Calculated properties

Ca2B2S5 (space group C2/c), Fe on B's site
functional: derived from HSE06, and from the study of a defect (r2SCAN, against HSE06's band edges)
depth of the Fe acceptor level from the nearest band edge: 1.62 eV